Computed values

| Crystal | Case | Method | Remark | Result |
|---|---|---|---|---|
| decomposition of surface-bound CH2CNHCH to surface-bound CH2CNHC and hydrogen adatom on Rh(111) | - | r²SCAN+rVV10//rev-vdW-DF2 | the same calculation in rev-vdW-DF2 missed its lab check; the slab's lower magnetic state isn't used | activation barrier from the adsorbed reactant 0.66 eV |
| the reaction SiF2I* → SiFI* + F* on Si-terminated NiSi2(111) | - | r²SCAN+rVV10//rev-vdW-DF2 | the same calculation in rev-vdW-DF2 missed its lab check | activation barrier from the adsorbed reactant 1.07 eV |
| SiH3N(CH3)2_ads → N(CH3)2_ads + SiH3_ads on the Ni/Si-terminated (111) face of NiSi (areal density of preadsorbed Si = 2.6 nm⁻²) | slab cell with a surface area of 1.16 nm² | RPBE//rev-vdW-DF2 | the reactant is unbound in this method, so this means little | activation barrier from the adsorbed reactant 0.40 eV |
| the reaction AlH3* → AlH2* + H* on Ni(111) | - | r²SCAN+rVV10//rev-vdW-DF2 | the same calculation in rev-vdW-DF2 missed its lab check; a reactant or product has no intact minimum; further bonds break past the saddle | activation barrier from the adsorbed reactant 0.06 eV; energy of the transition state relative to the gas-phase reactant -2.72 eV |
| reaction Pt(CH2)(CH3)2(Cp)* → Pt(CH3)2(Cp)* + CH2* on Si-terminated PtSi(011) (axes b < a < c) | - | optB88-vdW//rev-vdW-DF2 | the same calculation in rev-vdW-DF2 missed its lab check | activation barrier from the adsorbed reactant 1.14 eV |
| decomposition of surface-bound SiClCH3 to surface-bound SiCH3 and chlorine adatom on Mo(110) | - | r²SCAN+rVV10//rev-vdW-DF2 | the same calculation in rev-vdW-DF2 missed its lab check; the saddle is mainly another motion than the bond's breaking | activation barrier from the adsorbed reactant 0.04 eV |
| H atom transfer from adsorbed CHCCHCO to the Si-terminated CoSi2(111) surface, leaving CCCHCO* | - | optB88-vdW//rev-vdW-DF2 | the same calculation in rev-vdW-DF2 missed its lab check | activation barrier from the adsorbed reactant 1.49 eV; energy of the transition state relative to the gas-phase reactant -1.54 eV |
| CH2C(CH2)NH2* → CH2C(CH2)NH* + H* on the Al-terminated θ-CuAl2(001) surface | - | optB88-vdW//rev-vdW-DF2 | the same calculation in rev-vdW-DF2 missed its lab check | activation barrier from the adsorbed reactant 0.99 eV |
| CH3OH(a) → CH3O(a) + H(a) on the Ir(111) surface with a preadsorbed fluorine density of 13.6 atoms/nm² | slab cell with a surface area of 1.03 nm² | RPBE//rev-vdW-DF2 | - | activation barrier from the adsorbed reactant 1.77 eV; reverse activation barrier from the separately adsorbed products 0.51 eV; energy of the transition state less that on the clean surface, both relative to the gas 0.10 eV |
| breakdown of CH3C(CH)(O)O already adsorbed on ruthenium (10-11) into CH3C(O)O* and CH* | - | rev-vdW-DF2 | this method missed its lab check | activation barrier from the adsorbed reactant 0.24 eV |
| loss of one I atom from adsorbed SiI2OCH(CH3)2 to the surface, forming SiIOCH(CH3)2* and I*, on Si-terminated TiSi2 (C54) (111) | - | r²SCAN+rVV10//rev-vdW-DF2 | the same calculation in rev-vdW-DF2 missed its lab check | activation barrier from the adsorbed reactant 0.16 eV |
| Br atom transfer from adsorbed SiBr2CH3 to the Si-terminated TaSi2(10-12) surface, leaving SiBrCH3* | - | RPBE//rev-vdW-DF2 | the top lies below the separated reactants or products | activation barrier from the adsorbed reactant -0.10 eV |